Calculated properties

crystal & case & functional & remark & mean absolute ⁷¹Ga quadrupolar coupling constant C_Q over all sites [MHz] & mean absolute value of C_Q (eQV_zz/h) for ⁷¹Ga in the 21 GaO4 units [MHz] & mean absolute value of C_Q (eQV_zz/h) for ⁷¹Ga in the 3 GaO5 units [MHz] \\
\hline
reduced-density amorphous InGaZnO$_{4}$ (ρ = 5.24 g cm⁻³) & 24 Ga atoms, melt-quench model no. 3, without defects & r²SCAN & such values missed their lab check; a learned potential made the glass & 16.7 & 17.0 & 14.7 \\